Computed values

formula & space group & system & method & density of states within about 0.4 eV of the Fermi level [states/eV per atom] & largest spin moment on one atom [μB] & energy relative to the parallel start [meV per Fe atom] \\
\hline
Fe2Pd3 & Cmcm & spins 90° spiral & LDA & 1.156 & 2.763 & 103.3 \\